First-principles data

When the bound Ar–vacancy pair, with the vacancy on the Si site, in titanium disilicide (Fddd, #70) is calculated with DFT-r2SCAN (remark: not checked against measurements; the small cell strains the interstitial, raising its energy), the log10 of the vacancies per host atom needed to trap half of the Ar (100 °C) is -62.2, the log10 of the vacancies per host atom needed to trap half of the Ar (400 °C) is -34.5 and the log10 of the vacancies per host atom needed to trap half of the Ar (800 °C) is -21.7.